According to ωB97X-D3(BJ), an intermediate of the gas-phase ligand exchange WBr5 + TiCl4 → WBr4Cl + TiBrCl3 (doublet, with both the old and the new bonds) has a W-Br distance (bond that the reaction breaks) of 2.56 Å, a W-Br Mayer bond order (bond that the reaction breaks) of 0.69, a Ti-Cl distance (bond that the reaction breaks) of 2.55 Å, a Ti-Cl Mayer bond order (bond that the reaction breaks) of 0.48, a W-Cl distance (bond that the reaction forms) of 2.41 Å and a W-Cl Mayer bond order (bond that the reaction forms) of 0.73.